| Crystal | System | Functional | Remark | Result |
|---|---|---|---|---|
| α-quartz SiO2(0001) with 9.7 geminal silanol groups per nm² | reaction O-H* + Si2Cl6 → O-Si(SiCl3)Cl2* + HCl (first ligand exchange; SiCl3 = trichlorosilyl), 1.44 nm² cell | r²SCAN+rVV10 | this method missed its lab check on barriers; a higher saddle may lie on the way; the saddle covers only part of the step | activation barrier (from the adsorbed state) 0.93 eV; transition-state energy (relative to the separated reactants) 0.39 eV; reverse barrier (from the adsorbed products) 0.95 eV; overall barrier (largest rise from any state to a later one, desorption included) 0.93 eV |
| Si(111), with one Br on each top Si atom | etch step (*Si)3SiBr + Cl(g) → Si-Cl-Si, with the radical bridging the two atoms whose bond has parted (Cl• breaking the Si-Si back bond), 1.15 nm² cell | HSE06-D3(BJ)//r²SCAN+rVV10 | this method missed its lab check on barriers; a higher saddle may lie on the way; a lower path may exist; any barrier to the etchant's arrival is left out; semilocal DFT tends to lower or remove radicals' barriers; the gas has taken charge in one state, which semilocal DFT tends to put too low; the saddle covers only a later part of the step | activation barrier (from the adsorbed state) 1.03 eV |
| Ge(100)-(2×1), with one I on each dimer atom | etch step (*Ge)2(*GeI)GeI + HF(g) → (*Ge)2(*GeI)GeF + HI(g) (HF replacing I), 1.28 nm² cell | rev-vdW-DF2//r²SCAN+rVV10 | r2SCAN+rVV10 missed its lab check on barriers | activation barrier (from the adsorbed state) 1.07 eV; transition-state energy (relative to the separated reactants) 0.90 eV; reverse barrier (from the adsorbed products) 0.72 eV |
| β-Si3N4(0001) slab with 6.0 NH2 and 6.0 NH surface sites per nm² | reaction N-SiH2(NEt2)* + NH2 → N-SiH2(NEtCHMe)* + NH3 (hydrogen abstraction by a radical; following N-H* + SiH2(NEt2)2 → N-SiH2(NEt2)* + HNEt2; the grafted Si is bonded to one NH of the surface), 1.50 nm² cell | HSE06-D3(BJ)//r²SCAN+rVV10 with a CCSD(T) cluster correction | not checked against measurements | activation barrier (from the adsorbed state) 0.20 eV; transition-state energy (relative to the separated reactants) 0.23 eV; reverse barrier (from the adsorbed products) 1.05 eV; overall barrier (largest rise from any state to a later one, desorption included) 0.23 eV |